Simulation summary

* NaPdTeO6 in P-31c: DFT-r2SCAN worst-axis resistivity scaling figure of merit ρ0 × λ 71.7 ×10⁻¹⁶ Ω m², spin polarization of the current -100 %
* Sr6Au(CN2)2N3 in P21212: r²SCAN+SOC spin splitting of the valence band 6 meV, spin-orbit-induced spin splitting in the conduction band 0.00 meV, linear spin-splitting coefficient of the conduction band 0.05 eV Å
* Hf3Pd2Cu2As4 in Pm: DFT-r2SCAN Fermi-level density of states 0.37 per eV per atom
* NaCuHfSe3 in Pnma: DFT-r2SCAN zz component of the Na electric-field-gradient tensor in its principal axis system 0.43 ×10²¹ V/m², asymmetry parameter η of the Na EFG tensor 0.06, Na quadrupolar coupling magnitude 1.09 MHz, maximum sodium nuclear quadrupole resonance (NQR) frequency 0.545 MHz, zz component of the Cu electric-field-gradient tensor in its principal axis system 1.98 ×10²¹ V/m², asymmetry parameter η of the Cu EFG tensor 0.19
* La2RhN3 in Immm: DFT-r2SCAN interband imaginary permittivity ε″ at 3 eV 7.0, interband imaginary permittivity ε″ at 5 eV 10
* LaGaV2O8 in P-3m1: DFT-r2SCAN K/G 3.31, longitudinal speed of sound 6.09 km/s, speed of sound (transverse waves) 2.83 km/s, vm 3.18 km/s, Debye temperature θD 392 K, lower limit of lattice thermal conductivity 1.1 W/mK
* La2Ni3PtSb4 in P-4m2: DFT-r2SCAN Fermi-level density of states 0.39 per eV per atom
* Ga(NH3)2Cl3 in C2/m: r²SCAN+rVV10 conduction-band effective mass 7° off the bc-plane normal 0.41 m0, electron effective mass me* along the b direction 0.46 m0, electron effective mass at 7° from the c axis 0.55 m0
* Fe2Co2Ni in I4/mmm: DFT-r2SCAN formation energy -0.09 eV per atom
* Y2NiRh3 in R-3m: DFT-r2SCAN C11 248 GPa, C12 120 GPa, C13 106 GPa, C33 256 GPa, C44 46.5 GPa, C14 10.5 GPa
* LaFe4Ga8 in I4/mmm: r²SCAN+SOC m_orb(Fe) for M ∥ c 0.067 μB, m_orb(Fe) for M ∥ b 0.055 μB
* C12H11Cl3N3Ru in P-1: r²SCAN+rVV10 shifted to the HSE06 gap n (λ = 589 nm, E at 35° to c) 1.82, index of refraction at 30° to the b-axis for a wavelength of 589 nm 2.01, principal refractive index at 589 nm (27° from a) 2.09
* KLiTiO3 in Cmcm: DFT-r2SCAN effective hole mass along the crystallographic c axis 1.3 m0, effective mass of holes in the a direction 2.7 m0, hole effective mass along the b axis 5.8 m0
* Rb3U2NpS6 in C2/m: r²SCAN+rVV10 U-6d N(EF) per eV per U atom 0.045, U-5f N(EF) per eV per U atom 0.50, Np-6d N(EF) per eV per Np atom 0.042, Np-5f N(EF) per eV per Np atom 0.048, S-3p N(EF) per eV per S atom 0.018
* Tl2BeCl4 in P21/m: r²SCAN+SOC spin splitting of the valence band 0.00 meV, VB spin-splitting coefficient α 0.00 eV Å, spin-orbit-induced spin splitting in the conduction band 0.00 meV, linear spin-splitting coefficient of the conduction band 0.00 eV Å
* Ba2Zn15In2 in R-3m: DFT-r2SCAN hyperbolic spectral bandwidth Δ(ħω) 0.00 eV, interband ε2 averaged over 800–2500 nm 70